Simulation summary

revPBE gives Sc3AlInN5 [Cmcm, orthorhombic] (remark: doubtful: it includes the strain energy of another functional's geometry) an excess enthalpy over a mechanical mixture of I4/mmm Sc3In2N5 and I4/mmm Sc3Al2N5 of 11.62 meV atom⁻¹.
PBE+D4 gives 6H-ZnS (remark: doubtful: it includes the strain energy of another functional's geometry) a ΔH_f of -0.94 eV/atom. Measurements on ZnS (phase not stated) find a formation enthalpy of -206 kJ/mol (298 K).
PBEsol+D3 gives Ge substituting for As (site 2 of 3) in Ga4NAs3 [Cm] (16.7% Ge) a near-Fermi-level density of states (DOS, window half-width ≈ 0.4 eV) of 0.158 states/eV per atom.
DFT-PBEsol gives Sn3CSi8 [Cm, monoclinic] (remark: doubtful: the gap is so narrow that the bands may be inverted) an average electron effective mass of 0.27 m_e.
PBE+D3 gives the neutral Li vacancy (VLi) (site 1 of 3) in Li3Ag3Cl5Br [P3m1, trigonal] (36-atom simulation cell, with respect to the elemental phases) (remark: doubtful: it includes the strain energy of another functional's geometry) a defect formation enthalpy ΔH_f of 3.92 eV.
DFT-PBEsol gives the (100) surface plane of HfVO4 [Cmmm, orthorhombic] (13.1 Å thin film) a calculated energy band gap of 0.00 eV.
DFT-PBEsol gives the neutral N vacancy (VN) (next to 2 Ge and 1 Si) in Ge3Si3N8 [R3, rhombohedral] (calculated in a cell of 28 atoms) (remark: doubtful) a total magnetization of the cell of 0.480 μB and a largest local magnetic moment (spin contribution) of 0.067 μB.
DFT-PBEsol gives the (010) surface plane of FeSbS [P21/c, monoclinic] (5.8 Å thin film) (remark: doubtful) a γ_surf of 1.19 J/m².
DFT-PBEsol gives the neutral F vacancy (VF) in cubic perovskite LiBaF3 (calculated in a cell of 40 atoms) a total magnetization of the cell of 1 μB and a largest local magnetic moment (spin contribution) of 0.031 μB.
DFT (r2SCAN) predicts that the (11-20) surface of CdSiNSb [P3m1] (9.8 Å film) has an electron affinity χ of 3.92 eV.
DFT-PBE gives the (100) surface plane of Ga3Al2As3Sb2 [I-4m2, tetragonal] (8.4 Å thin film) an avg. NN distance r_NN of 2.520 angstrom, a z_max − z_min of the slab's atomic positions of 7.283 angstrom and a minimum interatomic distance of 2.458 angstrom.
DFT-PBE predicts that Al2AsSb [P3m1, trigonal] has a lattice parameter along the a axis of 4.214 angstrom, a lattice parameter c of 6.948 angstrom, a mass density of 3.894 g/cm^3, an avg. NN distance r_NN of 2.543 angstrom and a mean As–neighbor distance (4 nearest neighbors) of 2.535 angstrom.